Calculations on CaNi(AsO<sub>4</sub>)(OH) (P2<sub>1</sub>2<sub>1</sub>2<sub>1</sub>) (at a temperature of 600 K) with r2SCAN+U yield a frequency ω at which the normalized cumulative κ<sub>L</sub> of 100 nm grains reaches 50% of 70 cm-1 and a frequency ω at which the normalized cumulative κ<sub>L</sub> of 100 nm grains reaches 90% of 149 cm-1.
With r2SCAN+U+rVV10, we obtain for MnCr2O8 (P-3) (at 600 K) a frequency ω at which the normalized cumulative κ<sub>L</sub> of 100 nm grains reaches 50% of 72 cm-1 and a frequency ω at which the normalized cumulative κ<sub>L</sub> of 100 nm grains reaches 90% of 318 cm-1.
With r²SCAN, we obtain for CuCrGeS4 (Imma) (at 300 K) a frequency ω at which the normalized cumulative κ<sub>L</sub> of 100 nm grains reaches 50% of 70 cm-1 and a frequency ω at which the normalized cumulative κ<sub>L</sub> of 100 nm grains reaches 90% of 168 cm-1.
Calculations on SrAg<sub>2</sub>SnSe<sub>2</sub>S<sub>2</sub> (C2) (at a temperature of 300 K) with r2SCAN+rVV10 yield a frequency ω at which the normalized cumulative κ<sub>L</sub> of 100 nm grains reaches 50% of 31 cm-1 and a frequency ω at which the normalized cumulative κ<sub>L</sub> of 100 nm grains reaches 90% of 114 cm-1.
Calculations on ZnIn2Te4 (I-4) (at 300 K) with r2SCAN+rVV10 yield a frequency ω at which the normalized cumulative κ<sub>L</sub> of 100 nm grains reaches 50% of 34 cm-1 and a frequency ω at which the normalized cumulative κ<sub>L</sub> of 100 nm grains reaches 90% of 61 cm-1.
Calculations on LaMg<sub>2</sub>ZnP<sub>3</sub> (P6<sub>3</sub>/mmc) (at a temperature of 600 K) with r²SCAN yield a frequency ω at which the normalized cumulative κ<sub>L</sub> of 100 nm grains reaches 50% of 82 cm-1 and a frequency ω at which the normalized cumulative κ<sub>L</sub> of 100 nm grains reaches 90% of 183 cm-1.
With r2SCAN+U, we obtain for CrIrF<sub>6</sub> (R-3) (at a temperature of 300 K) a frequency ω at which the normalized cumulative κ<sub>L</sub> of 100 nm grains reaches 50% of 82 cm-1 and a frequency ω at which the normalized cumulative κ<sub>L</sub> of 100 nm grains reaches 90% of 200 cm-1.
Calculations on wurtz-kesterite Li<sub>2</sub>ZnGeSe<sub>4</sub> (at a temperature of 600 K) with r²SCAN yield a frequency ω at which the normalized cumulative κ<sub>L</sub> of 100 nm grains reaches 50% of 37 cm-1 and a frequency ω at which the normalized cumulative κ<sub>L</sub> of 100 nm grains reaches 90% of 82 cm-1.
With r²SCAN, we obtain for AgGeF<sub>6</sub> (P-1) (at a temperature of 300 K) a frequency ω at which the normalized cumulative κ<sub>L</sub> of 100 nm grains reaches 50% of 53 cm-1 and a frequency ω at which the normalized cumulative κ<sub>L</sub> of 100 nm grains reaches 90% of 271 cm-1.
With r2SCAN+U, we obtain for MgCoPdO4 (Imma) (at 300 K) a frequency ω at which the normalized cumulative κ<sub>L</sub> of 100 nm grains reaches 50% of 96 cm-1 and a frequency ω at which the normalized cumulative κ<sub>L</sub> of 100 nm grains reaches 90% of 246 cm-1.
With r²SCAN, we obtain for MgHf<sub>2</sub>O<sub>5</sub> (Cmcm) (at a temperature of 600 K) a frequency ω at which the normalized cumulative κ<sub>L</sub> of 100 nm grains reaches 50% of 73 cm-1 and a frequency ω at which the normalized cumulative κ<sub>L</sub> of 100 nm grains reaches 90% of 347 cm-1.
With r²SCAN, we obtain for Ca<sub>2</sub>La<sub>3</sub>Sb<sub>3</sub>O<sub>14</sub> (R-3m) (at a temperature of 600 K) a frequency ω at which the normalized cumulative κ<sub>L</sub> of 100 nm grains reaches 50% of 75 cm-1 and a frequency ω at which the normalized cumulative κ<sub>L</sub> of 100 nm grains reaches 90% of 353 cm-1.
With r²SCAN, we obtain for SrMnSn (P4/nmm) (at a temperature of 300 K) a frequency ω at which the normalized cumulative κ<sub>L</sub> of 100 nm grains reaches 50% of 61 cm-1 and a frequency ω at which the normalized cumulative κ<sub>L</sub> of 100 nm grains reaches 90% of 116 cm-1.
With r²SCAN, we obtain for Ba<sub>2</sub>HfSnO<sub>6</sub> (Fm-3m) (at a temperature of 300 K) a frequency ω at which the normalized cumulative κ<sub>L</sub> of 100 nm grains reaches 50% of 136 cm-1 and a frequency ω at which the normalized cumulative κ<sub>L</sub> of 100 nm grains reaches 90% of 306 cm-1.
Calculations on groutite (manganese(III) oxide hydroxide) (at a temperature of 600 K) with r2SCAN+U yield a frequency ω at which the normalized cumulative κ<sub>L</sub> of 100 nm grains reaches 50% of 139 cm-1 and a frequency ω at which the normalized cumulative κ<sub>L</sub> of 100 nm grains reaches 90% of 316 cm-1.
Calculations on YWN<sub>3</sub> (P2<sub>1</sub>/m) (at a temperature of 600 K) with r²SCAN yield a frequency ω at which the normalized cumulative κ<sub>L</sub> of 100 nm grains reaches 50% of 86 cm-1 and a frequency ω at which the normalized cumulative κ<sub>L</sub> of 100 nm grains reaches 90% of 410 cm-1.
Calculations on SrAlIO6 (P-31c) (at 600 K) with r²SCAN yield a frequency ω at which the normalized cumulative κ<sub>L</sub> of 100 nm grains reaches 50% of 86 cm-1 and a frequency ω at which the normalized cumulative κ<sub>L</sub> of 100 nm grains reaches 90% of 289 cm-1.
Calculations on Ba<sub>2</sub>FeO<sub>4</sub> (P2<sub>1</sub>/c) (at a temperature of 300 K) with r2SCAN+U yield a frequency ω at which the normalized cumulative κ<sub>L</sub> of 100 nm grains reaches 50% of 44 cm-1 and a frequency ω at which the normalized cumulative κ<sub>L</sub> of 100 nm grains reaches 90% of 305 cm-1.
With r²SCAN, we obtain for BaMnP<sub>2</sub>S<sub>8</sub> (P-3) (at a temperature of 300 K) a frequency ω at which the normalized cumulative κ<sub>L</sub> of 100 nm grains reaches 50% of 58 cm-1 and a frequency ω at which the normalized cumulative κ<sub>L</sub> of 100 nm grains reaches 90% of 217 cm-1.
With r²SCAN, we obtain for ullmannite-type IrSbSe (at a temperature of 300 K) a frequency ω at which the normalized cumulative κ<sub>L</sub> of 100 nm grains reaches 50% of 75 cm-1 and a frequency ω at which the normalized cumulative κ<sub>L</sub> of 100 nm grains reaches 90% of 135 cm-1.
With r²SCAN, we obtain for Mg<sub>2</sub>GaCr<sub>3</sub>S<sub>8</sub> (R-3m) (at a temperature of 600 K) a frequency ω at which the normalized cumulative κ<sub>L</sub> of 100 nm grains reaches 50% of 71 cm-1 and a frequency ω at which the normalized cumulative κ<sub>L</sub> of 100 nm grains reaches 90% of 212 cm-1.
With r²SCAN, we obtain for CaMg<sub>6</sub>ZnO<sub>8</sub> (P4/mmm) (at a temperature of 300 K) a frequency ω at which the normalized cumulative κ<sub>L</sub> of 100 nm grains reaches 50% of 137 cm-1 and a frequency ω at which the normalized cumulative κ<sub>L</sub> of 100 nm grains reaches 90% of 374 cm-1.
With r2SCAN+U, we obtain for La<sub>3</sub>CoO<sub>6</sub> (Cmc2<sub>1</sub>) (at a temperature of 600 K) a frequency ω at which the normalized cumulative κ<sub>L</sub> of 100 nm grains reaches 50% of 51 cm-1 and a frequency ω at which the normalized cumulative κ<sub>L</sub> of 100 nm grains reaches 90% of 224 cm-1.
Calculations on wurtsalt ZnZrN2 (P3m1) (at 600 K) with r²SCAN yield a frequency ω at which the normalized cumulative κ<sub>L</sub> of 100 nm grains reaches 50% of 133 cm-1 and a frequency ω at which the normalized cumulative κ<sub>L</sub> of 100 nm grains reaches 90% of 307 cm-1.